DFT results

potassium acid fluoride [R-3m] by hybrid DFT (HSE06) => calculated band gap 8.74 eV
ordered Mg0.5Cd0.5S0.5Se0.5 [P3m1], (0001) in-plane biaxial strain of +2% by GW (G0W0 from r2SCAN) => calculated band gap 2.58 eV
Cs2MgBrClI2 [Immm] by TASK => calculated band gap 5.90 eV
ordered Rb0.8K0.2H [R-3m] by DFT-LDA => calculated band gap 2.49 eV
HfHgSe2 [R-3m], in the unit cell of HfHgS2 by DFT (r2SCAN) => calculated band gap 0.18 eV
ScTlSnBr6 [P312], [1-100] axis strained by +1.5%, remaining dimensions unchanged by hybrid DFT (HSE06) => calculated band gap 3.56 eV
ZrTi2Pt3Si3 [P3m1] by hybrid DFT (HSE06) => calculated band gap 1.78 eV
L12 FePd3 by hybrid DFT (HSE06) => calculated band gap 0.00 eV; vs expt.: band gap = 0 eV (a metal, no gap)
ordered Sn0.375Si0.625 [R3m] by hybrid DFT (HSE06) => calculated band gap 0.58 eV
Cd3Hg2Se5 [I-4m2], +2% uniaxial strain along [100] by hybrid DFT (HSE06) => calculated band gap 0.68 eV
La2Ag3Zn [Cm] by AM05 => calculated band gap 0.00 eV
CdZr2Al [P4/mmm] by hybrid DFT (HSE06) => calculated band gap 0.00 eV